With DFT-r2SCAN, we obtain for V3BeN4 [P63mc] a density of 5.47 g/cm³, an energy above competing phases of 57 meV/atom, a cohesive energy of 5.83 eV/atom and a states at Fermi level of 0.26 per eV per atom.
Calculations on AgFeSe2O6 [R-3] with r2SCAN+U+rVV10 yield a density of 5.38 g/cm³.